[ωB97M-V//ωB97X-D3(BJ)] gaseous AlBr, name: aluminium monobromide: Al 3p AO contribution to the excess-electron MO (optimized anion) = 93 %, Br 4p AO contribution to the excess-electron MO (optimized anion) = 5 %, √⟨r²⟩ of the excess-electron orbital at the anion's equilibrium structure = 2.8 angstrom
[r2SCAN+rVV10] Li adatom on free-standing monolayer InSe (remark: depends on the cell's size; not checked against measurements): binding energy of the free neutral atom to the sheet (positive if bound) = 1.82 eV
[PBE0-D3(BJ)] gas-phase reaction In(OAc) → In + OAc: r(In-O), leaving ligand, reactant geometry = 2.318 angstrom, total Wiberg-Mayer bond order to the dissociating ligand = 0.69, sum of Bader atomic charges over the leaving ligand in the reactant = -0.76 e, vertical electronic dissociation energy (unrelaxed fragments) = 444 kJ mol⁻¹
[LAK on r2SCAN geometries] amorphous InGaZnO4, Zn atom (bonded to 4 O; 3.43 Å from the defect) at an O vacancy (charge 0; the missing O was bonded to 3 In and 1 Ga; nearest metals In at 1.8 Å, In at 2.0 Å, In at 2.2 Å, Ga at 2.4 Å and Ga at 3.3 Å) (remark: such values missed their lab check; a learned potential made the glass): ⁶⁷Zn quadrupolar coupling constant C_Q = -21.6 MHz
[ωB97X-D3(BJ)] gas-phase reaction CH3CH2SH + cyclo[NHSiH2NHSiH2] → CH3CH2SSiH2NHSiH2NH2, second reactant: a molecular model of a silazane ring of two Si; surface modeled: silicon nitride (remark: a structure keeps a stray imaginary mode): internuclear distance of the reacting Si–N bond in the second reactant = 1.73 angstrom, BO_Mayer(Si–N) of the reacting bond in reactant 2 = 1.05, Hirshfeld atomic charge of Si at the reaction center in reactant 2 = 0.42 e
[B2GP-PLYP-D3(BJ)//ωB97X-D3(BJ)] gas-phase dissociative electron attachment e⁻ + Ru(allyl)I(CO)3 → Ru(allyl)(CO)3 + I⁻ (remark: not checked against measurements): thermochemical threshold at 0 K = -0.37 eV
[TASK on r2SCAN geometries] P-4m2 phase of Si3Ge in which arsenic substitutes for 4.17% of the silicon atoms (1.5×10²¹ dopants per cm³), ordered alloy, periodic array of neutral dopants, site beside 2 Si and 2 Ge, at the undoped r2SCAN lattice, site symmetry mm2, no spin-orbit coupling (remark: not checked against measurements; another form is close in energy, and other methods may prefer it; the sampled k-points may miss some valleys): EF − E_CBM = 0.554 eV
[r2SCAN+rVV10] Zr(NEtMe)4 adsorbed on TiN(111), with a full layer of O in the places of the next N, associative (non-dissociative) adsorption at 0.68 nm⁻² (remark: an idealized termination; a bond of the surface opens): shortest bond length between an N atom of the adsorbate and an Ti atom of the surface = 2.03 angstrom, maximum adsorption-induced Zr–N bond length change = 0.264 angstrom, maximum adsorption-induced C–N bond length change = 0.049 angstrom
[transition-state theory on ωB97M-V//r2SCAN+rVV10] sixfold-coordinated site on GaF3(01-12), ligand transfer F* + AlCl(CH3)2 → Cl* + AlF(CH3)2, which hands Cl to a top Ga atom (originally bonded to 6 F), simulation cell with a 2.01 nm² cross-section parallel to the surface (remark: r2SCAN+rVV10 missed its lab check on barriers; a higher saddle may lie on the way; a lower path may exist; the products lie above the transition state): log10 of the rate constant for crossing the barrier from the initial state, in s⁻¹, at 150 °C = 0.9, log10 of the rate constant for crossing the barrier from the initial state, in s⁻¹, at 250 °C = 3.1, log10 of the rate constant for crossing the barrier from the initial state, in s⁻¹, at 350 °C = 4.6
[LAK + Boltzmann transport with a constant relaxation time] Zr3Cu4Si4 (Immm), r2SCAN structure, axes a < b < c (remark: the same calculation in r2SCAN missed its lab check on Hall coefficients for a constant mean free path): low-field Hall coefficient R0 for H ∥ a at T = 295 K = -0.438 ×10⁻¹⁰ m³/C, normal Hall coefficient at 295 K (low field along b, negative for n-type conduction) = 4.09 ×10⁻¹⁰ m³/C, normal Hall coefficient at 295 K in a weak magnetic field parallel to c (negative for n-type conduction) = 7.93 ×10⁻¹⁰ m³/C, ordinary Hall coefficient R0 in the weak-field limit at 295 K, averaged over directions (negative for electron-like carriers) = 3.86 ×10⁻¹⁰ m³/C
[RPBE] CoSi2 (Fm-3m), fluorite-type structure, in biaxial tension in (111), equal strains in the plane, free along its normal (remark: not checked against measurements; in r2SCAN an instability sets in before the peak): theoretical strength σth under biaxial loading (first maximum of true stress vs. strain) = 27.9 GPa, nominal equibiaxial strain at the stress maximum = 20 %
[HSE06 on r2SCAN geometries] amorphous gallium zinc oxide with an atomic Ga:Zn ratio of 5:1, O atom (bonded to 3 Ga at 1.82 to 1.98 Å), quenched structure 1, no defects (remark: such values missed their lab check; a learned potential made the glass): nuclear quadrupole coupling constant C_Q of ¹⁷O = 5.02 MHz
[r2SCAN+rVV10] hydroxylated α-Al2O3(0001), with 15.3 bridging OH per nm², C atom (bonded to 3 H and O; one of 4 alike) of intact adsorbed Sn(OMe)4, coverage 0.73 per nm²: C-H bond distance = 1.09 angstrom, C-O bond distance = 1.42 angstrom, vertical distance above the highest heavy atom of the adsorbate-free surface = 3.1 angstrom
[r2SCAN+rVV10] amorphous SiO2 surface with an OH density of 4.1 nm⁻², reaction O-[C4H12NSi]* + HfI4 → O-HfI3* + [C4H12NSi]I at a full inhibitor layer of bis(dimethylamino)dimethylsilane (bound by SiMe2(NMe2)2 + H* → SiC4H12N* + C2H7N; 2.1 per nm²), cell footprint 1.45 nm² (remark: one patch of a glass that a learned potential made; the slab has a lower form): net Bader charge of the reacting O atom at the TS = -1.61 e, net Bader charge of the reacting Si atom at the TS = 2.85 e, net Bader charge of the reacting Hf atom at the TS = 2.21 e, net Bader charge of the reacting I atom at the TS = -0.51 e
[r2SCAN-D4//ωB97X-D3(BJ)] CF3⁺ + HOCO + 2e⁻ channel in electron ionization of gas-phase CF3COOH, parent molecule: trifluoroacetic acid: thermochemical threshold at 0 K = 12.70 eV
[ωB97M-V/SMD//B3LYP-D4 with 12 explicit outer waters and a learned potential's vibrations] aqueous conversion of [Fe(C6H6O7)(H2O)4]⁺ (octahedral, sextet, ligand bound by 1 alcohol O and 1 carboxyl O, protonated at carboxyl O ×2) to [Fe(C6H7O7)(OH)(H2O)4]⁺ (octahedral, sextet, ligand bound by 1 carboxyl O, protonated at alcohol O and carboxyl O ×2), balanced by liquid water; ligand, in any protonation state: citrate (remark: not checked against measurements; unsure by about 10 kJ/mol): standard free energy change ΔG° at 25 °C = 17.0 kJ mol⁻¹
[r2SCAN meta-GGA] amorphous In-Ga oxide (In:Ga = 1:5), Ga atom (bonded to 5 O; 3.92 Å from the defect) at interstitial H (charge -1; as H on metal; nearest metals Ga at 1.6 Å, Ga at 2.0 Å, Ga at 2.4 Å, In at 3.1 Å and Ga at 3.2 Å) (remark: such values missed their lab check; a learned potential made the glass; usually not the lowest form at this charge): ⁷¹Ga NMR quadrupolar coupling parameter C_Q = -23.9 MHz, EFG asymmetry parameter η = 0.12
[LAK + Landauer transport] F at the Σ3 (112)[1-10] symmetric tilt grain boundary (coherent twin) in bcc Mo, interstitial, 1.37 solute atoms per nm² (remark: the same calculation in r2SCAN missed its lab check on pure metals' clean boundaries): solute-induced increase in specific grain boundary resistance = 0.159 fΩ m², AR = 0.826 fΩ m², electron reflection coefficient R (mean) = 48.8 %, Landauer G/A = 0.5904 ×10¹⁵ S/m²
[optB88-vdW//rev-vdW-DF2] Cl/C54-TiSi2(111) (Si-terminated, 18.4 preadsorbed Si/nm²), 1.36 nm² of surface per periodic cell (remark: the same calculation in rev-vdW-DF2 missed its lab check on clean surfaces; the surface itself rearranges; the layer rearranges into a lower form than its reference; an adsorbed state may be short-lived; the layer is metastable): ΔE_ads (negative for stable adsorption) = -4.33 eV, change in adsorption energy relative to the clean surface (positive = weaker binding) = -1.07 eV
[binary-encounter-Bethe (BEB) theory on Hartree-Fock orbitals with an ωB97M-V threshold] gaseous WCl3(NH2), name: amidotrichlorotungsten (remark: not checked against measurements; Hartree-Fock's electronic state may differ from DFT's): total cross section for ionization by electron impact at 8 eV = 0.0108 Å², total cross section for ionization by electron impact at 10 eV = 0.204 Å², total cross section for ionization by electron impact at 12 eV = 0.466 Å², total cross section for ionization by electron impact at 15 eV = 1.91 Å², total cross section for ionization by electron impact at 20 eV = 5.73 Å², total cross section for ionization by electron impact at 30 eV = 10.8 Å²
[RPBE//rev-vdW-DF2] HBr adsorbed on Si-terminated tetragonal MoSi2(112) (remark: the same calculation in rev-vdW-DF2 missed its lab check): ΔE_ads (negative for stable adsorption) = 0.03 eV
[HSE06 (partly with r2SCAN force constants) + Boltzmann transport (3- and 4-phonon scattering)] rutile SnO2 (P42/mnm), averaged over directions (remark: not checked against measurements): κph at 300 K for monoisotopic material = 50.3 W/(m K)
[optB88-vdW//rev-vdW-DF2] process MoO(NH3)(OH)(a) → MoO(H2O)(NH2)(a) on a β-Mo2N(001) slab terminated by Mo/N (remark: this method puts whole depositions too far uphill): reaction energy with each species adsorbed separately = 0.47 eV
[ωB97M-V/SMD//B3LYP-D4] Si–Si bond oxidation in SiHF2-SiH3 (Si cluster model) by aqueous HO2⁻, stepwise oxidative pathway, 1 M etchant, 3 added explicit waters (remark: this method missed its lab check): product complex (PC) electronic energy relative to infinitely separated reactants = -676.2 kJ mol⁻¹